{"formula": "interstitial F in a TiN(001)/m-HfO₂(010)/TiN(001) stack", "case": "at a depth of 2.3 Å into the electrode from interface 1, 9.4×10¹³ cm⁻²", "xc": "LAK", "remark": "one site in one model; the defect moves or rebonds away from this site; not checked against measurements", "defect formation energy, E_F set by the metal electrode, μ from the total energy of the F₂ molecule [eV]": 1.01}